| compound | case | theory | remark | result |
|---|---|---|---|---|
| vacuum-separated Hf0.5Zr0.5O2 (001) slab containing 4 cation planes and constructed from the non-centrosymmetric orthorhombic structure (space group Pca2_1) | clean slab, c as the polar axis, Hf layers alternating with Zr layers, sides named by the initial, as-cut polarization | r2SCAN+rVV10 | this method missed its lab check; the film left that phase as it relaxed, and what it became depends on the search | expansion (+) or contraction (−) of the 1–2 cation layer spacing relative to bulk (numbering starts at the face the polarization points toward) 4.6 %; expansion (+) or contraction (−) of the 2–3 cation layer spacing relative to bulk (numbering starts at the face the polarization points toward) 5.2 %; expansion (+) or contraction (−) of the 3–4 cation layer spacing relative to bulk (numbering starts at the face the polarization points toward) 4.6 % |
| a free-standing (100) film of 6 cation layers cut from monoclinic (P21/c) ZrO2 | with 1 × (3 O replaced by 2 N) on each face per 28 Å² cell | r2SCAN+rVV10 | not checked against measurements | surface relaxation of the metal-layer spacing d_1,2 compared with the bulk crystal (first layer outermost, mean of both surfaces) -8.3 %; surface relaxation of the metal-layer spacing d_2,3 compared with the bulk crystal (first layer outermost, mean of both surfaces) 0.2 %; surface relaxation of the metal-layer spacing d_3,4 compared with the bulk crystal (first layer outermost, mean of both surfaces) -0.3 % |
| freestanding HfO2 membrane with (001) faces and 2 cation layers, derived from the tetragonal P42/nmc polymorph | orientation given in the axes of a 3.6 × 3.6 × 5.2 Å cell, both faces clean, constrained to its original symmetry | r2SCAN+rVV10 | this method missed its lab check; keeps its phase only while its symmetry is held | surface relaxation of the metal-layer spacing d_1,2 compared with the bulk crystal (first layer outermost, mean of both surfaces) 2.6 % |